[r2SCAN+rVV10] amorphous SiO2 with 1.4 free OH per nm², etch step (*O)Si(OH)3 + H2O(g) → *OH + Si(OH)4(g) (H2O breaking the last Si-O back bond; once the site has reacted with 2 H2O), at the Si that starts bonded to O at 1.62, O at 1.63, O at 1.63 and O at 1.64 Å, whose 1.64 Å bond breaks, 1.45 nm² cell (remark: one patch of a glass that a learned potential made; one site of one small amorphous model; the surface is metastable, as it has a lower form): position of the slab's highest filled level prior to reaction, with the vacuum level set to zero = -8.07 eV, lowest unoccupied level of the slab relative to the vacuum level before reaction = -2.15 eV, out-of-plane dipole change per cell at the transition state (relative to the surface before reaction, positive outwards) = 0.04 e Å
[r2SCAN+rVV10] H-covered Ge(110) with one adatom bound to each topmost Ge, etch step (*Ge)(*GeH)2Ge• + CH3F(g) → (*Ge)(*GeH)2GeF + CH3(g) (the dangling bond taking F from CH3F), 1.36 nm² cell (remark: its k-points omit Γ, so the gap may be too wide): position of the slab's highest filled level prior to reaction, with the vacuum level set to zero = -4.88 eV, lowest unoccupied level of the slab relative to the vacuum level before reaction = -4.07 eV, highest occupied energy level of the slab relative to vacuum after the reaction step and removal of any gaseous product = -5.18 eV
[r2SCAN+rVV10] hydroxylated α-Al2O3(0001), with 15.3 bridging OH per nm², reaction O-H* + Sn(iPr)(NMe2)3 → O-Sn(iPr)(NMe2)2* + HNMe2 (first ligand exchange), 1.37 nm² cell: ε_HOMO of the starting slab relative to the vacuum level = -5.57 eV, slab LUMO energy relative to vacuum before the reaction step = -0.60 eV, highest occupied level of the slab relative to the vacuum level after the reaction and removal of any gaseous product = -4.93 eV, E_LUMO of the reacted slab vs. vacuum (any gas-phase product removed) = -0.79 eV